LiZn₂InTe₄ (space group I4̄2m) was studied in r²SCAN shifted to the HSE06 gap + spin-orbit coupling, where its calculated onset above band gap equals 0.05 eV, its onset of direct absorption at 10 per μm equals 2.77 eV, its direct absorption at 589 nm equals 1.7 per μm and its efficiency of an ideal solar cell 0.5 μm thick by direct absorption equals 21.0 %.
Within r²SCAN+U shifted to the HSE06 gap, potassium tetrafluoroferrate(III) (KFeF₄) (space group Cmcm) is found to have an onset of direct absorption at 1 per μm of 5.14 eV, a calculated onset above band gap of 0.21 eV, an onset of direct absorption at 10 per μm of 5.80 eV, a direct absorption at 589 nm of 0.00 per μm and an efficiency of an ideal solar cell 0.5 μm thick by direct absorption of 0.0 %.
Within DFT (r2SCAN), Sr₃TcN₃ (space group R3̄) is found to have a colour CIELAB (L*) of 52, a colour CIELAB (a*) of 6, a colour CIELAB (b*) of -8 and a colour CIELAB (C*) of 10.
Within DFT (r2SCAN), HfZrNiP (space group P2₁/m) is found to have a mean Bader basin volume (Hf) of 14.5 Å³, a mean Bader basin volume (Zr) of 14.3 Å³, a mean Bader basin volume (Ni) of 17.1 Å³ and a mean Bader basin volume (P) of 19.6 Å³.
Within DFT (r2SCAN), La₂(HPO₃)₃·2H₂O (space group P1̄) is found to have a mean Bader charge (La) of 2.34 e, a mean Bader charge (H) of 0.10 e, a mean Bader charge (P) of 3.67 e and a mean Bader charge (O) of -1.49 e.
LiPdGa (space group P3̄m1) was studied in DFT (r2SCAN), where its permittivity at 633 nm (ε1) equals -13 and its permittivity at 633 nm (ε2) equals 10.
C₅H₄O₄ (space group Cmcm) was studied in r²SCAN+rVV10 shifted to the HSE06 gap, where its refractive index at long wavelengths equals 1.63, its electronic permittivity equals 2.66, its refractive index at 589 nm equals 1.65, its birefringence at long wavelengths equals 0.286, its birefringence at 589 nm equals 0.302 and its Abbe number equals 51.
WSi (space group P2₁3) was studied in DFT (r2SCAN), where its states at the Fermi level per eV per atom of its element (W 5d) equals 0.86 and its states at the Fermi level per eV per atom of its element (Si 3p) equals 0.10.